Task: estimate the a collision-limit estimate on r2SCAN-D4//PBE0-D3(BJ) result for the gas-phase reaction CoCl2(NH3) → CoCl2 + NH3 (remark: not checked against measurements).
Answer: log10 of the upper-bound first-order rate constant (s⁻¹) in the high-pressure limit at 200 °C 4.3, log10 of the upper-bound first-order rate constant (s⁻¹) in the high-pressure limit at 300 °C 6.3 and log10 of the upper-bound first-order rate constant (s⁻¹) in the high-pressure limit at 400 °C 7.7

Task: estimate the PBE0-D3(BJ) on r2SCAN+rVV10 geometries result for the reaction Si-O + H2 → Si-H + H-O of one molecule with one Si-O bond in organosilicate glass (SiCOH) with two methyl groups to three Si (modelled as Si27C18O45H54) (at one 1.64 Å bond picked as typical, with the attacked Si bonded to 3 O and 1 C, and the leaving O to 2 Si at an angle of 138° to the bond) (remark: the same calculation in r2SCAN+rVV10 missed its lab check on reaction energies; the glass is a bond-switching model).
Answer: reaction energy ΔE referenced to the isolated molecule and the bare glass, negative if favorable 1.08 eV

Task: estimate the r2SCAN on r2SCAN+rVV10 geometries result for a surface Ir atom (bonded to 9 Ir, and to O of the adsorbate; 0.1 Å above the adsorbate-free surface's top heavy atom) beside intact adsorbed SiMe3(OMe) on clean Ir(111) surface (adsorbed at an areal density of 0.98/nm²).
Answer: net Bader charge of the iridium atom in the ground state 0.09 e and Bader charge of Ir with the core hole (hole charge included) -0.07 e

Task: estimate the rev-vdW-DF2 result for the reaction H2O* + O* → 2 OH* on Si-terminated tetragonal MoSi2(112) (remark: not checked against measurements).
Answer: ΔE_rxn (species adsorbed separately) -1.35 eV

Task: estimate the PBEsol on HSE06 geometries result for substitutional Al in diamond (carbon) (charge +1, spin 1, about C3v symmetry, nucleus: C with 4 C at 1.50 to 1.56 Å, 1.5 Å from the atom with the most spin, mean of 6 alike) (remark: probably depends on the cell's size).
Answer: ¹³C isotropic hyperfine parameter a_iso -2.06 MHz, ¹³C anisotropic hyperfine parameter b (A∥ = a + 2b) 1.43 MHz and integrated spin magnetization in the atom's Voronoi volume 0.023 electrons

Q: What does RPBE on rescaled r2SCAN geometries give for a free-standing (110) nanofilm (thickness 0.64 nm) of IrAl (Pm3̄m, #221) (3-atomic-layer slab, ordered F adsorption on the top side at a coverage of 7.9 × 10¹⁴ atoms/cm², conduction along [001] at 300 K) (remark: not checked against measurements)?
A: The width-normalised Sharvin conductance GSh/W is 6.97 G₀/nm, the Sharvin conductance per unit cross section GSh/A is 0.840 ×10¹⁵ S/m², the ballistic conductance per unit area relative to bulk is 2.43, the conductivity relative to bulk at the same constant relaxation time is 2.06 and the ballistic conductance ratio G/G_clean (same crystallographic direction) is 0.806.

Task: estimate the LDA result for (Ca, Si)-codoped w-AlN with Ca on 8.33% and Si on 8.33% of cation sites ((0001)-oriented film at +1% epitaxial strain, biaxial, one Al₄₀Ca₄Si₄N₄₈ special quasirandom structure, uniform switching through the hexagonal layered (h-BN-type) phase) (remark: not checked against measurements).
Answer: ferroelectric switching barrier 348.9 meV per formula unit, ΔE between final and initial polarization states, E_final − E_initial, with dopants kept on their original sites 2.3 meV per formula unit and half the switched polarization along c 128.8 μC/cm²

Task: estimate the HSE06 ΔSCF on r2SCAN+rVV10 geometries result for a surface O atom (bonded to Ti, and to Si of the adsorbate; accepting an H bond from O; 0.1 Å above the adsorbate-free surface's top heavy atom) beside the adsorbed product of the step O-H* + SiMe3(NMe2) → O-SiMe3* + HNMe2 on OH-terminated anatase TiO₂(001) (4.7 terminal OH nm⁻²) (adsorbed at an areal density of 0.78/nm²) (remark: its lab check passed, but had no case like this; the real surface's full reconstruction is left out; the product may have lower forms).
Answer: O 1s core ionization energy (relative to the vacuum level of the surface with no adsorbate, calibrated using one experimental peak) 536.29 eV and O 1s relative binding energy (substrate line set to zero) 0.53 eV

Q: What does HSE06 on r2SCAN geometries give for a Zn atom (bonded to 4 O; to 5 O without the defect; 2.61 Å from the defect) at an O vacancy (charge 0; the missing O was bonded to 2 Ga and 2 Zn; nearest metals Ga at 1.4 Å, Ga at 1.6 Å, Zn at 2.1 Å, Zn at 2.6 Å and Ga at 3.4 Å) in amorphous gallium-zinc oxide (2:1 Ga:Zn) (remark: such values missed their lab check; a learned potential made the glass)?
A: The nuclear quadrupole coupling constant C_Q of ⁶⁷Zn is -30.0 MHz.

Task: estimate the HSE06 ΔSCF on r2SCAN+rVV10 geometries result for a surface Hf atom (bonded to 6 O, and to Cl of the adsorbate; 1.5 Å below the adsorbate-free surface's top heavy atom) beside reacted HCl (split into Cl (on Hf) and H (on O)) on surface-hydroxylated m-HfO₂(1̄11) (2.3 OH_t and 2.3 OH_br per nm²) (adsorbed at an areal density of 0.76/nm²) (remark: its lab check passed, but had no case like this; its calibration, in a metal, may not carry over; other products may be lower; less sure for a transition metal in a compound).
Answer: Hf 4f7/2 core ionization energy (relative to the vacuum level of the surface with no adsorbate, calibrated using one experimental peak) 21.39 eV

Q: What does RPBE//r2SCAN+rVV10 give for the reaction O(surface) + 2 HF(g) → 2 F(surface) + H2O(g) on initially bare α-Al2O3(0001), after replacing 7.3 O per nm² by 2 F each (1.37 nm² cell) (remark: not checked against measurements; a rebuilt layer, which a real surface needn't reach)?
A: The cumulative average reaction energy up to this coverage, starting from zero is -1.99 eV and the incremental reaction energy, averaged from 5.1 per nm² up to this coverage is -1.33 eV.

Task: estimate the ωB97M-V/SMD//B3LYP-D4 result for the reaction of Si(OH)₃(OSiF(OH)₂) with H₂O₂ in water to yield SiF(OH)₂(OOH) and Si(OH)₄ (1 mol dm⁻³ in pure water, undissociated forms, no explicit solvent) (remark: checked against only a few measurements).
Answer: ΔG at 25 °C 32.0 kJ mol⁻¹ and ΔE_rxn (electronic) 36.3 kJ mol⁻¹